Calculated properties

Compound; Space group; Case; Method; Remark; Result
CoNi2Li; P4/mmm; -; PET-OMat-S (machine-learned potential); -; bulk modulus 96 GPa
PdCrTe4; P2/m; -; HSE06 hybrid DFT; doubtful: it includes the strain energy of another functional's geometry; energy of formation -0.39 eV/atom
CdSn3O4; I4mm; at 6 GPa; HSE06+D3; -; "lattice constant a 5.266 Å; lattice constant c 8.704 Å; density 7.328 g/cm³; mean distance to the nearest neighbour 2.155 Å; shortest distance from Cd to its first shell of neighbours 2.254 Å; longest distance from Cd to its first shell of neighbours 2.254 Å"
Pd5SnPb; P4/mmm; -; DFT-LDA; -; density of states within about 0.2 eV of the Fermi level 0.252 states/eV per atom
In5GaP6; P3m1; (0001) in-plane biaxial strain of -2%; r2SCAN meta-GGA; -; "lattice constant a 4.030 Å; lattice constant c 20.54 Å; density 4.770 g/cm³; mean distance to the nearest neighbour 2.479 Å; shortest distance from P to its first shell of neighbours 2.365 Å; longest distance from P to its first shell of neighbours 2.562 Å"
RhPd3; C2/m; -; PBEsol+DMFT; -; "largest lasting moment of a d shell in the paramagnet 0.364 μB; largest instantaneous moment of a d shell 1.313 μB; mass enhancement of the quasiparticles 1.318"
Pb4Se3Te; P2/c; -; vdW-DF3-opt1; doubtful: it includes the strain energy of another functional's geometry; energy relative to the Imm2 order -9.983 meV/atom
InGaAl2P2SbAs; Cm; (010) in-plane biaxial strain of -2%; PET-OMat-S+D3(BJ) (machine-learned potential); -; "energy relative to the unstrained cell 6.745 meV/atom; mean in-plane stress, positive in tension -2.216 GPa"
RuCo2NiAl4; P4/mmm; (100) in-plane biaxial strain of -2.4%; HSE06 hybrid DFT; -; "density of states within about 0.2 eV of the Fermi level 0.223 states/eV per atom; spin polarisation near the Fermi level 8.58 %; largest spin moment on one atom 1.220 μB"
Sc2MnCdC; P4/mmm; lattice fixed to that of Sc2MnAuC; PBEsol+SOC; -; net moment 0.01 μB/atom
Rb2N2F; C2/m; [001]–[010] shear strain: +2.4%; r2SCAN meta-GGA; -; "mean distance to the nearest neighbour 2.147 Å; shortest distance from Rb to its first shell of neighbours 2.797 Å; longest distance from Rb to its first shell of neighbours 3.205 Å"
Mg3Cd3S4Se2; P3m1; (0001) in-plane biaxial strain of +3%; r2SCAN meta-GGA; -; theoretical band gap 1.94 eV
K2BaMnV2O8; P-3m1; (11-20) in-plane biaxial strain of +2%; DFT (PBEsol); doubtful: the result may have an error that comes from the set-up or the analysis; mean electron mass 1.60 m_e
Zr3NO; R-3; -; HSE06 hybrid DFT; -; theoretical band gap 0.00 eV
BeCd5Te6; P3m1; (11-20) in-plane biaxial strain of +1.2%; DFT (PBEsol); -; volume 32.3 Å³/atom
Na2Rb2TeSe; Imma; -; HSE06 hybrid DFT; -; theoretical smallest direct gap 2.880 eV